First-principles data

When a perfect crystal of fcc Cu (pulled normal to (22-1) at 0 K with the lateral lattice held and no shear, in its smallest cell, which allows no slip, tension positive) is calculated with r2SCAN, the normal stress under 18% tensile strain is 22.3 GPa, the normal stress under 21% tensile strain is 22.9 GPa, the normal stress under 24% tensile strain is 23.1 GPa, the normal stress under 24.75% tensile strain is 23.1 GPa, the normal stress under 25.5% tensile strain is 23.0 GPa and the normal stress under 27% tensile strain is 22.9 GPa.